When the (010) surface of Rh2S3 (Pbcn) (8.9 Å film) is calculated with HISS (remark: doubtful: it includes the strain energy of another functional's geometry), the surface energy is 1.43 J m⁻².
When a (100)-oriented CuGa<sub>2</sub>AsTe<sub>2</sub> surface (I-4m2, tetragonal) (t<sub>film</sub> = 4.2 Å) is calculated with r²SCAN+rVV10+SOC (remark: doubtful: it includes the strain energy of another functional's geometry), the surface energy is 0.53 J m⁻².
When the (10-10) surface of ZrNi2Si (P63/mmc) (10.2 Å film) is calculated with MACE-MPA-0 (machine-learned potential), the surface energy is 2.42 J m⁻².
We ran DFT (PBEsol) on a (100)-oriented YPd<sub>3</sub>Au<sub>4</sub> surface (Immm, orthorhombic) (t<sub>film</sub> = 9.9 Å) and found that its surface energy is 1.50 J m⁻².
When the (10-11) surface of Nb2W5 (R-3m) (7.6 Å film) is calculated with rev-vdW-DF2 (remark: doubtful: it includes the strain energy of another functional's geometry), the surface energy is 3.71 J m⁻².
We ran r2SCAN meta-GGA on a (110)-oriented Sr<sub>2</sub>Sc<sub>2</sub>O<sub>5</sub> surface (C2/m, monoclinic) (t<sub>film</sub> = 7.7 Å) and found that its surface energy is 1.13 J m⁻².
When a (001)-oriented IrGe<sub>4</sub> surface (Ccce, orthorhombic) (t<sub>film</sub> = 5.7 Å) is calculated with HSEsol (remark: doubtful: it includes the strain energy of another functional's geometry), the surface energy is 1.11 J m⁻².
When a (100)-oriented MgNb<sub>2</sub>S<sub>4</sub> surface (Pnnm, orthorhombic) (t<sub>film</sub> = 14.3 Å) is calculated with DFT (PBEsol), the surface energy is 1.67 J m⁻².
When a (10-11)-oriented CaIr<sub>2</sub>O<sub>6</sub> surface (P-31m, trigonal) (t<sub>film</sub> = 13.2 Å) is calculated with DFT (PBEsol) (remark: doubtful), the surface energy is 0.91 J m⁻².
We ran vdW-DF3-opt1 on a (110)-oriented PbZrF<sub>6</sub> surface (Cmme, orthorhombic) (t<sub>film</sub> = 15.6 Å) (remark: doubtful: it includes the strain energy of another functional's geometry) and found that its surface energy is 0.49 J m⁻².
We ran r2SCAN meta-GGA on a (001)-oriented FeNi<sub>2</sub> surface (Cmcm, orthorhombic) (t<sub>film</sub> = 8.7 Å) and found that its surface energy is 2.52 J m⁻².
We ran DFT (PBEsol) on a (110)-oriented NbRhSb surface (F-43m, cubic) (t<sub>film</sub> = 4.3 Å) and found that its surface energy is 1.41 J m⁻².
When a (101)-oriented YTi<sub>2</sub>S<sub>4</sub>I surface (P4/mmm, tetragonal) (t<sub>film</sub> = 4.1 Å) is calculated with DFT (PBEsol), the surface energy is 0.34 J m⁻².
We ran HSE12 on a (100)-oriented Cs<sub>2</sub>BaI<sub>4</sub> surface (C2/m, monoclinic) (t<sub>film</sub> = 13.4 Å) (remark: doubtful: it includes the strain energy of another functional's geometry) and found that its surface energy is 0.07 J m⁻².
We ran PBEsol+U on a (100)-oriented PuOBr surface (P4/nmm, tetragonal) (t<sub>film</sub> = 10.1 Å) (remark: doubtful: it includes the strain energy of another functional's geometry) and found that its surface energy is 0.81 J m⁻².
We ran r2SCAN meta-GGA on a (101)-oriented CuSO<sub>4</sub> surface (P-42c, tetragonal) (t<sub>film</sub> = 7.9 Å) (remark: doubtful: it includes the strain energy of another functional's geometry) and found that its surface energy is 0.10 J m⁻².